Formula	Space group	Case	Method	Density of electronic states g(E) within roughly 0.4 eV on either side of the Fermi level [states/eV per atom]
ZrMoSi$_{4}$	P2, monoclinic	(010)-plane biaxial strain: +1.6%	LDA	0.287